| crystal | symmetry | system | method | result |
|---|---|---|---|---|
| cubic Mo | Im-3m, no. 229 | interstitial boron atom at a ⟨100⟩-type edge dislocation, b = ⟨100⟩, line direction ⟨011⟩, slip plane (011), defect spacing of 8.9 Å along the line | PBEsol | d_NN(B) in the bulk 1.99 Å; Löwdin atomic charge on B (bulk) -0.86 e |
| cubic Si | Fd-3m, no. 227 | boron interstitial at the 30° Shockley partial, Burgers vector 1/6⟨112⟩, line along ⟨110⟩, glide plane (111), core structure: glide set, with its core atoms paired along the line, one defect per 15.4 Å of line | r2SCAN | shortest bond length of B at the dislocation core in the 0 charge state 2 Å; Löwdin Q(B), core site, charge state 0 -0.57 e; Hirshfeld magnetic moment of B at the dislocation core in charge state 0 0.27 Bohr magnetons; separation between the most favourable binding site and the centre of the dislocation core in charge state 0 1.1 Å; excess Voronoi volume of its most stable site in the clean dislocation core, for charge state 0 1.3 % |
| cubic Ta | Im-3m, no. 229 | interstitial boron atom at the 1/2⟨111⟩ screw dislocation, slip vector 1/2⟨111⟩, line sense along ⟨111⟩, one defect per 8.5 Å of dislocation length | PBEsol | B nearest-neighbour distance at the dislocation core 2.26 Å; Löwdin atomic charge of B at the dislocation core -0.82 e; core-centre distance of the minimum-energy site 1.7 Å; percentage excess in Voronoi volume at its preferred site in the pristine core 1.8 % |
| SiC | P63mc | B on Si's site at the C core of the basal 30° Shockley partial, 4H polytype, Burgers vector 1/3⟨1-100⟩, line along ⟨11-20⟩, glide plane (0001), core structure: glide set, with its core atoms paired along the line, one defect per 12.3 Å of line | r2SCAN | d_NN(B), bulk, q = -1 1.76 Å; Löwdin atomic charge on B in the bulk (q = -1) 0.10 e |
| cubic W | Im-3m, no. 229 | interstitial boron atom at a ⟨100⟩-type edge dislocation, b = ⟨100⟩, line direction ⟨011⟩, slip plane (011), defect spacing of 8.9 Å along the line | PBEsol | B nearest-neighbour distance at the dislocation core 2.31 Å; Löwdin atomic charge of B at the dislocation core -0.88 e; core-centre distance of the minimum-energy site 1.0 Å; percentage excess in Voronoi volume at its preferred site in the pristine core 12.7 % |
| hexagonal GaN | P6_3mc, no. 186 | substitutional B on the Ga site at a perfect basal ⟨a⟩ screw dislocation, Burgers vector 1/3⟨11-20⟩, line along ⟨11-20⟩, core structure: shuffle set, in the middle of a six-membered ring, one defect per 12.7 Å of line | r2SCAN | d_NN(B), bulk, q = 0 1.66 Å; Löwdin atomic charge on B in the bulk (q = 0) 0.41 e; relaxation volume in the bulk, charge state 0 -13.2 Å³ |
| cubic C | Fd-3m, no. 227 | B substituting for C at the interstitial-type Frank partial, Burgers vector 1/3⟨111⟩, line along ⟨110⟩, fault plane (111), core structure: 5/7 ring, with every atom fourfold, one defect per 10.1 Å of line | r2SCAN | shortest bond length of B at the dislocation core in the -1 charge state 1.58 Å; Löwdin Q(B), core site, charge state -1 0.00 e; separation between the most favourable binding site and the centre of the dislocation core in charge state -1 2.2 Å; excess Voronoi volume of its most stable site in the clean dislocation core, for charge state -1 18.4 % |